When an N vacancy near the interface of Si3N4 deposited on the polar faces of GaN (3.7 Å into the amorphous Si3N4 from interface 1, the Ga face, (0001), of GaN against Si3N4, at a site bonded to 3 Si) is calculated with r²SCAN (remark: one site in one model; shallow levels aren't counted; the defect moves or rebonds away from this site; includes a wider rearrangement of the stack), the preferred charge state in the p-type limit (Fermi level at the GaN VBM) is 1 e and the q (EF at GaN CBM) is -1 e.
We ran r2SCAN with HSE06 band edges + a hydrogenic model with r2SCAN's band mass on F on O's site in rutile GeO2 (P42/mnm) (remark: the host's gap may be too narrow; this method missed its lab check) and found that its ε(1+/0) − Ev is 3.73 eV and its Ec − ε(1+/0) is 0.02 eV.
When the gas-phase reaction AlMeCl2 → AlMeCl + Cl is calculated with r2SCAN-D4//PBE0-D3(BJ) (remark: not checked against measurements), the bond dissociation enthalpy, ΔH_298 is 488.6 kJ/mol.
We ran LDA on nickel-doped ZrO2 in the polar Pca2_1 phase, Ni on 6.25% of cation sites with compensating V_O on 3.12% of O sites (stress-free, one quasi-random Zr30Ni2O62 cell, uniform polarization reversal through the tetragonal structure) (remark: the same calculation in r2SCAN+rVV10 missed its lab check; real films switch at far lower fields) and found that its intrinsic coercive field from max. dE/dP along the path, forward switching is 8.1 MV/cm and its intrinsic coercive field from the maximum slope of the switching path, backward is 6.5 MV/cm.